DFT results

Compound & Space group & Functional & Mean distance from the Ca site to its 4 nearest neighbours [Å] \\
\hline
monoclinic Ba$_{2}$CaO$_{3}$ & #15 & r2SCAN & 2.217 \\
CaZn3Se4 & Pm & r2SCAN & 2.763 \\
gittinsite (CaZrSi$_{2}$O$_{7}$) & - & r2SCAN & 2.282 \\
monoclinic Ca$_{2}$Zn$_{2}$S$_{3}$Se & #6 & r2SCAN & 2.779 \\
monoclinic Cu$_{2}$CaSnSSe$_{3}$ & #8 & r2SCAN & 2.811 \\
monoclinic CaCdZnS$_{3}$ & #8 & r2SCAN & 2.702 \\
monoclinic Ca$_{2}$La$_{2}$CuAgP$_{4}$ & #8 & r2SCAN & 2.833 \\